DFT results

Formula	Case	Method	Remark	Result
Ru(CO)₂ on the (0001) surface of ruthenium precovered with 11.8 oxygen atoms per nm²	surface cell area 1.02 nm²	r2SCAN+rVV10//rev-vdW-DF2	the same calculation in rev-vdW-DF2 missed its lab check on clean surfaces	energy of formation from Ru(s), CH₄(g), H₂O(g) and H₂(g) 4.45 eV; adsorption energy relative to that on the clean surface (positive = destabilized) 1.42 eV
Ir(CH3C(O)CC(CH3)O)(acac)2 adsorbed on Ir(211)	acac: acetylacetonate	RPBE//rev-vdW-DF2	the same calculation in rev-vdW-DF2 missed its lab check	energy of formation from Ir(s), CH₄(g), H₂O(g) and H₂(g) 20.12 eV
MoO(acac)2(OH) adsorbed on Mo(110)	acac: acetylacetonate	RPBE//rev-vdW-DF2	the same calculation in rev-vdW-DF2 missed its lab check; some starts fell apart, so it may be short-lived	energy of formation from Mo(s), CH₄(g), H₂O(g) and H₂(g) 10.09 eV
one excess H2O in molecular or dissociated (2 OH) form in a-InGaZnO₄ generated by melt quenching at 3 K/ps	at a site beside a void where it rests at charge 0 as two hydroxyls, with O bonded to In at 2.20 Å, In at 2.29 Å, In at 2.44 Å, and O bonded to Ga at 1.91 Å, Zn at 1.98 Å, Fermi level at the conduction band minimum, against water vapour	DD-PBE0	a learned potential made the glass; not checked against measurements, and a related check on crystals missed; without dispersion; one site in one model	defect formation energy E^f[X^q] for q = 0 -1.00 eV
CH₃C(CH)OH/Rh(111)	-	RPBE//rev-vdW-DF2	the same calculation in rev-vdW-DF2 missed its lab check	formation energy relative to CH₄(g), H₂O(g) and H₂(g) 3.90 eV